First-principles data

With r2SCAN+rVV10, we obtain for C6H8N2O2S in P-1, triclinic a hole mass 16° off [10−1] of 18 m_0 and a hole mass 15° off [101] of 25 m_0.

With r2SCAN+rVV10, we obtain for Sn5AsSe4 in I4/m, tetragonal a cell volume per atom of 26.0 A^3/atom.

Calculations on C17H15BrO in C2, monoclinic with r2SCAN+rVV10 yield a 2p orbital population per C atom (occupied states) of 2.8, a band center ε_2p − E_VBM of occupied C states of -4.49 eV, a 1s orbital population per H atom (occupied states) of 0.7, a band center ε_1s − E_VBM of occupied H states of -5.43 eV, a 2p orbital population per O atom (occupied states) of 4.6 and a band center ε_2p − E_VBM of occupied O states of -3.90 eV.

With r2SCAN+rVV10 shifted to the HSE06 gap, we obtain for C18H10F4 in P-1, triclinic a long-wavelength refractive index of 1.84, a high-frequency dielectric constant ε_∞ of 3.39, a n(589 nm) of 1.92, a Δn (long-wavelength limit) of 0.553, an optical birefringence at 589 nm of 0.669 and an Abbe number (ν_d) of 14.

Calculations on PuKRb2Br6 in P21/c, monoclinic with r2SCAN+rVV10 yield a Pu-projected spin moment magnitude from a calculation with spin-orbit coupling of 4.63 μB and a total spin moment M_spin with spin–orbit coupling (SOC) of 4.85 μB per formula unit.

With r²SCAN, we obtain for Co6TaTi5 in Immm, orthorhombic a total DOS at the Fermi energy calculated with SOC of 0.63 per eV per atom and a cohesive energy per atom with spin-orbit coupling (SOC) of 5.24 eV atom⁻¹.

With r2SCAN+rVV10, we obtain for C8H16N2O6 in P21/c, monoclinic a Bader partial charge averaged over C sites of 0.57 e, a Bader partial charge averaged over H sites of 0.33 e, a Bader partial charge averaged over O sites of -1.27 e and a Bader partial charge averaged over N sites of -1.14 e.

Calculations on HfLiCsSe3 in P21/m, monoclinic with r2SCAN+rVV10 yield a theoretical band gap of 1.48 eV.

With r²SCAN, we obtain for CuPd6Ta in P4/mmm, tetragonal a formation energy from the elements of -0.33 eV atom⁻¹.

Calculations on K2UW2O10 in Pnma with r²SCAN yield a Bader partial charge averaged over K sites of 0.89 e, a Bader partial charge averaged over U sites of 3.06 e, a Bader partial charge averaged over W sites of 3.10 e and a Bader partial charge averaged over O sites of -1.11 e.

With r2SCAN+rVV10 shifted to the HSE06 gap, we obtain for YAlSe3 in Pm a refractive index at 589 nm in a direction 4° from the a axis of 2.47, a refractive index n for 589 nm light polarised almost normal to the a–b plane of 2.58 and a real part of the refractive index for E ∥ b at 589 nm of 2.66.

With r²SCAN, we obtain for MgPb2Ba3O6 in P-3m1, trigonal a hole effective mass in the ab plane of 3.6 m_0 and an effective mass of holes in the c direction of 7.5 m_0.

Calculations on PuAcO5H in C2/c, monoclinic with r²SCAN yield a cell volume per atom of 14.3 A^3/atom.

With r2SCAN shifted to the HSE06 gap, we obtain for calcium zinc oxysulfide in P63mc, hexagonal a direct optical absorption onset E_onset at 1 μm⁻¹ of 4.07 eV, a theoretical excess of the optical onset over the energy gap of 0.03 eV, a direct optical absorption onset E_onset at 10 μm⁻¹ of 4.87 eV, a linear absorption coefficient (direct transitions, 589 nm) of 0.00 per μm and an ideal solar cell efficiency for a 0.5 μm thick absorber with direct absorption only of 0.0 %.

With r²SCAN, we obtain for Cu2Ni3Si2 in R-3m, rhombohedral a width of the hyperbolic region of 0.00 eV and an average interband ε₂ between 800 and 2500 nm of 28.

Calculations on IrNiTa2 in I4/mmm, tetragonal with r²SCAN yield a theoretical band gap of 0.00 eV.